Co(0001) (clean surface), C atom (bonded to H and 2 C; one of 3 alike) of intact adsorbed benzene, θ = 1.19 nm⁻² / RPBE ΔSCF on r²SCAN+rVV10 geometries (remark: its lab check passed, but had no case like this) / C 1s binding energy (referenced to the Fermi level, calibrated to one measured line): 284.62 eV
low-cristobalite SiO₂ (101) facet terminated by single silanols at 4.9/nm², C atom (in C2F4; bonded to 2 F and C, and to O of the surface) of reacted C2F4 (turned into C2HF4O (with OH from the slab, on Si)), θ = 0.61 nm⁻² / r²SCAN ΔSCF on r²SCAN+rVV10 geometries (remark: its lab check passed, but had no case like this; other products may be lower) / C 1s binding energy (referenced to the vacuum level of the adsorbate-free surface, calibrated to one measured line): 296.99 eV
Mo(110) surface with a 1/2 ML (2×1) oxygen overlayer in threefold sites, C atom (bonded to H, O and C, and to 2 Mo of the surface) of intact adsorbed MeCHO, θ = 0.89 nm⁻² / r²SCAN ΔSCF on r²SCAN+rVV10 geometries / C 1s binding energy (referenced to the Fermi level, calibrated to one measured line): 284.89 eV
(2×1)-reconstructed Si(100) surface with each dimer atom capped by one H, C atom (in C5H9O2; bonded to H and 2 C) of reacted acetylacetone (enol) (turned into C5H9O2 (with H from the slab, on Si)), θ = 0.85 nm⁻² / HSE06 ΔSCF on r²SCAN+rVV10 geometries (remark: other products may be lower) / C 1s binding energy (referenced to the vacuum level of the adsorbate-free surface, calibrated to one measured line): 288.36 eV
(-111)-oriented monoclinic HfO₂ after surface hydroxylation (2.3 × 10¹⁴ terminal and 2.3 × 10¹⁴ bridging OH groups/cm²), C atom (in C10H24MoN3; bonded to 3 H and C; 3.7 Å above the adsorbate-free surface's top heavy atom; one of 3 alike) of the adsorbed product of the step O-H* + Mo(NtBu)2(NMe2)2 → O-Mo(NtBu)2(NMe2)* + HNMe2, θ = 0.76 nm⁻² / PBEsol ΔSCF on r²SCAN+rVV10 geometries (remark: its lab check passed, but had no case like this; the product may have lower forms) / C 1s binding energy (referenced to the vacuum level of the adsorbate-free surface, calibrated to one measured line): 290.15 eV
ruthenium (0001) bearing a complete H adlayer in the fcc positions, C atom (bonded to 3 H and C) of intact adsorbed BuNH2, θ = 0.99 nm⁻² / RPBE ΔSCF on r²SCAN+rVV10 geometries (remark: its lab check passed, but had no case like this; the hole is probably overscreened in this small cell) / C 1s binding energy (referenced to the Fermi level, calibrated to one measured line): 285.12 eV
surface-hydroxylated m-ZrO₂(-111) (4.5 OH_br/nm²), C atom (in C5HF6O2; bonded to O and 2 C; one of 2 alike) of reacted hexafluoroacetylacetone (enol) (split into C5HF6O2 (on Zr) and H (on O)), θ = 0.75 nm⁻² / r²SCAN ΔSCF on r²SCAN+rVV10 geometries (remark: its lab check passed, but had no case like this; other products may be lower; less sure, as electrons probably drifted into a level that the hole pulls down) / C 1s binding energy (referenced to the vacuum level of the adsorbate-free surface, calibrated to one measured line): 292.72 eV
Ir(111), with a quarter layer of O in fcc hollows (2×2), C atom (bonded to H, C and N, and to Ir of the surface) of intact adsorbed pyrrole, coverage 0.98 per nm² / r²SCAN ΔSCF on r²SCAN+rVV10 geometries (remark: its lab check passed, but had no case like this; a bond of the surface opens) / C 1s binding energy (referenced to the Fermi level, calibrated to one measured line): 285.08 eV
(111)-oriented CoSi₂ with a bare surface ending in the atomic planes Si, Co, Si, C atom (bonded to 2 H, O and C; one of 4 alike) of intact adsorbed Si(OEt)4, θ = 0.91 nm⁻² / PBEsol ΔSCF on r²SCAN+rVV10 geometries (remark: its lab check passed, but had no case like this) / C 1s binding energy (referenced to the Fermi level, calibrated to one measured line): 286.36 eV
gaseous ethylmethylamine (HNEtMe), C atom (bonded to 3 H and N), isolated molecule / r²SCAN ΔSCF on r²SCAN+rVV10 geometries / C 1s binding energy (referenced to the vacuum level, calibrated to one measured line): 291.31 eV / C 1s chemical shift referenced to the carbon atom bonded to 4 H in the free CH₄ molecule: 0.47 eV / initial-state component of the C 1s binding energy shift with respect to C coordinated by 4 H atoms in gaseous CH₄: 0.91 eV / final-state effect on the C 1s core-electron binding energy shift from C bonded to 4 H in gaseous CH₄: -0.44 eV
dimerized (100) surface of Si₀.₅Ge₀.₅ with (2×1) periodicity and one hydrogen atom adsorbed on each dimer atom, C atom (in C2H5O; bonded to 2 H, O and C) of reacted MeCHO (turned into C2H5O (with H from the slab, on Si)), θ = 0.82 nm⁻² / HSE06 ΔSCF on r²SCAN+rVV10 geometries (remark: one random arrangement of the alloy; other products may be lower) / C 1s binding energy (referenced to the vacuum level of the adsorbate-free surface, calibrated to one measured line): 290.88 eV
clean (0001)-oriented α-Al₂O₃ surface, C atom (bonded to H, 2 C and Pt, and to Al of the surface) of intact adsorbed Pt(MeCp)Me3, θ = 0.73 nm⁻² / PBEsol ΔSCF on r²SCAN+rVV10 geometries (remark: its lab check passed, but had no case like this) / C 1s binding energy (referenced to the vacuum level of the adsorbate-free surface, calibrated to one measured line): 290.21 eV
clean (10-10)-oriented GaN surface, C atom (in C3H9Si; bonded to 3 H and Si; C-Si 1.91 Å) of the adsorbed product of the step SiMe3(NMe2) → SiMe3* + NMe2*, θ = 1.01 nm⁻² / PBEsol ΔSCF on r²SCAN+rVV10 geometries (remark: its lab check passed, but had no case like this; the product may have lower forms) / C 1s binding energy (referenced to the vacuum level of the adsorbate-free surface, calibrated to one measured line): 289.36 eV
clean (111) facet of bixbyite-structured In₂O₃, C atom (in C3H9Si; bonded to 3 H and Si; C-Si 1.86 Å; one of 2 alike) of the adsorbed product of the step SiMe3(NMe2) → SiMe3* + NMe2*, θ = 0.56 nm⁻² / r²SCAN ΔSCF on r²SCAN+rVV10 geometries (remark: its lab check passed, but had no case like this; the product may have lower forms) / C 1s binding energy (referenced to the vacuum level of the adsorbate-free surface, calibrated to one measured line): 289.09 eV
bare Pnma-NiSi(010) (shortest cell edge along b), C atom (bonded to O and S, and to Si of the surface) of intact adsorbed COS, θ = 0.89 nm⁻² / RPBE ΔSCF on r²SCAN+rVV10 geometries (remark: its lab check passed, but had no case like this; the thin slab distorts; the surface is metastable, as it has a lower form) / C 1s binding energy (referenced to the Fermi level, calibrated to one measured line): 284.84 eV
gaseous trimethyl(pyrrolidino)silane (SiMe3(NC4H8)), C atom (bonded to 3 H and Si; one of 3 alike), isolated molecule / RPBE ΔSCF on r²SCAN+rVV10 geometries / C 1s binding energy (referenced to the vacuum level, calibrated to one measured line): 289.55 eV / C 1s chemical shift referenced to the carbon atom bonded to 4 H in the free CH₄ molecule: -1.29 eV